Ag₂In₃ (P3̄m1, trigonal) / hybrid DFT (HSE06) / volume per atom: 23.2 Å³ per atom